Simulation summary

When HfZr2TiN4 in R3m is calculated with DFT-PBEsol, the length of lattice vector a is 3.155 Å and the c is 30.85 Å.